Task: estimate the DFT (r2SCAN) result for PdNi4Ta (space group F-43m, #216).
Answer: real relative permittivity (n² − k²) at 633 nm -8.1 and absorptive part ε2 of the complex permittivity for 633 nm light 27